Crystal & Space group & System & Functional & Remark & Result \\
\hline
Pt$_2$CoAl$_3$ & No. 123 & - & r2SCAN & - & lowest optical phonon at the zone centre (negative if imaginary) 52.35 cm⁻¹ \\
HgMnPd & No. 129 & - & PBEsol & not the ground state & net magnetic moment 1.0 μB/atom \\
CaYB$_2$O$_6$ & No. 148 & on the lattice of BaYB2O6 & HISS & doubtful: the average over energy may be far from the value at the Fermi level itself, and can even change the other way & density of states within about 0.2 eV of the Fermi level 0.700 states/eV per atom \\
ZrMo$_2$CN$_2$ & No. 44 & - & SOGGA & - & volume 11 Å³/atom \\